Calculations on wurtzite BeO with Mg on 16.7% of the cation sites (stress-free, one quasi-random Be40Mg8O48 cell, uniform polarization reversal through the layered hexagonal structure) with r2SCAN+rVV10 yield a spontaneous polarization P_s (half the switched charge along c) of 111.6 μC/cm², a mean anion displacement between the two polarization states, relative to the cations of 1.054 Å and a path-averaged Z* per anion of -1.99 e.
Calculations on Ga-Y co-doped wurtzite AlN with 8.33% Ga and 8.33% Y on the cation sites (zero pressure, single Al40Ga4Y4N48 SQS realization, uniform (no nucleation or domain walls) switching through the layered hexagonal structure) with r2SCAN meta-GGA yield a spontaneous polarization P_s (half the switched charge along c) of 128.0 μC/cm².